Task: estimate the rev-vdW-DF2//r2SCAN+rVV10 result for the reaction O-H* + HfCpCl3 → O-HfCl3* + CpH (HfCpCl3 = trichloro(cyclopentadienyl)hafnium) at a full inhibitor layer of acetylacetone (enol) (bound by Hacac + OH* → C5H7O2* + H2O; 3.3 per nm²), less one molecule per cell, on amorphous HfO2 with 6.7 OH per 100 Å² of surface (cell footprint 1.19 nm²) (remark: not checked against measurements; one patch of a glass that a learned potential made).
Answer: apparent activation energy relative to the separated reactants 1.13 eV, activation barrier relative to the adsorbed state 1.57 eV, ΔETS, inhibited minus uninhibited surface, each at its best site 2.04 eV, reaction energy with the products still adsorbed, referenced to the separated reactants 0.43 eV and ΔE, separated reactants → separated products -1.28 eV